First-principles data

Crystal & Symmetry & System & Method & Workfunction [eV] \\
\hline
Mg3GaN & Pm-3m & (310) surface & r2SCAN meta-GGA & 3.6 \\
(10-10)-oriented NiAs-type platinum monobismuthide surface & P6_3/mmc & - & r2SCAN meta-GGA & 4.2 \\
Ca5Si3 & I4/mcm & (112) surface & r2SCAN meta-GGA & 2.3 \\
SrPd4Si & Pnma & (100) surface & r2SCAN meta-GGA & 3.6 \\
(201)-oriented GaLuNi surface & Pnma & ISPIN = 1 & r2SCAN meta-GGA & 3.7 \\
Tb2Rh3Ga5 & Ibam & (010) surface & r2SCAN meta-GGA & 3.8 \\
(100)-oriented CCo3Mo3 surface & Fd-3m & - & r2SCAN meta-GGA & 3.9 \\
(100)-oriented O4RuZn surface & Cmmm & - & r2SCAN meta-GGA & 6.7 \\
(110)-oriented MoN2Zr surface & Pnma & - & r2SCAN meta-GGA & 3.6 \\
(100)-oriented C4RuSc3 surface & Immm & - & r2SCAN meta-GGA & 3.5 \\
(110)-oriented AgCu2Mn surface & Fm-3m & - & r2SCAN meta-GGA & 4.4 \\
Fe13Co2 & C2/m & (10-1) surface & r2SCAN meta-GGA & 4.0 \\
(510)-oriented Au7Pd3 surface & C2/m & - & r2SCAN meta-GGA & 5.2 \\
TiAl3 & I4/mmm & (114) surface & r2SCAN meta-GGA & 4.3 \\
(10-12)-oriented Mn3Pt surface & P6_3/mmc & - & r2SCAN meta-GGA & 3.9 \\
TiV5 & C2/m & (310) surface & GGA-PBEsol & 4.7 \\
(01-18)-oriented AgMg4Rh3 surface & R-3m & - & r2SCAN meta-GGA & 4.2 \\
Zr2NiP & P21/m & (100) surface, no spin & r2SCAN meta-GGA & 4.1 \\
Y6Ga2N & Fm-3m & (110) surface & GGA-PBEsol & 2.6 \\
(01-15)-oriented Au2Rb6Se surface & R-3m & - & r2SCAN+rVV10 & 1.8 \\
(10-10)-oriented BSn3Zr5 surface & P6_3/mcm & - & r2SCAN+rVV10 & 4.4 \\
Co4Ni3 & I4/mmm & (105) surface & r2SCAN meta-GGA & 4.8 \\
(105)-oriented CuTi2 surface & I4/mmm & - & r2SCAN meta-GGA & 4.0 \\
Fe8Co2Cu & C2/m & (601) surface & r2SCAN meta-GGA & 4.8 \\
(130)-oriented BaP3Rh5 surface & Cmcm & - & r2SCAN meta-GGA & 3.9 \\
PtP2 & C2/c & (100) surface & r2SCAN meta-GGA & 5.3 \\
(011)-oriented Gd3Pd4Zn4 surface & Immm & - & r2SCAN meta-GGA & 3.4 \\
(110)-oriented GdNiSi2 surface & Cmcm & - & r2SCAN meta-GGA & 3.2 \\
antiperovskite Sc3AlC & Pm-3m & (110) surface & r2SCAN meta-GGA & 2.5 \\
Zr2Ga & I4/mcm & (001) surface & r2SCAN meta-GGA & 4.5 \\
AuGa & Pnma & (100) surface & DFT-LDA & 4.7 \\
(116)-oriented La4OZn2 surface & I4/mmm & - & r2SCAN meta-GGA & 2.5 \\